DFT results

Calculations on CaAgVO4 (space group Pnma) with r²SCAN, of the electrons alone, at long wavelengths yield a birefringence of 0.175 and a refractive index of 2.021.